Computed values

Hg₅STe₄ [R3m] / PET-OMat-S (machine-learned potential) / formation energy from the elements -0.13 eV/atom